First-principles data

| Compound | Case | Method | Remark | Coverage-induced change in adsorption energy from the clean surface (positive if weaker) [eV] |
|---|---|---|---|---|
| (CH3)3CNH2 adsorbed on Ru(0001) precovered with 1.3 PhEt per nm² | 1.59 nm² cell, PhEt: ethylbenzene | rev-vdW-DF2 | this method missed its lab check on clean surfaces; the clean surface's cell may differ in width | 0.24 |
| Rh(MeCp)(chd) adsorbed on Rh(211) precovered with 7.9 NH per nm² | 1.78 nm² cell, chd: 1,3-cyclohexadiene | r2SCAN+rVV10//rev-vdW-DF2 | the same calculation in rev-vdW-DF2 missed its lab check on clean surfaces; an adsorbate's ring lies on the surface, and has nearly left its metal; the slab's lower magnetic state isn't used; it binds differently on the clean surface | 2.45 |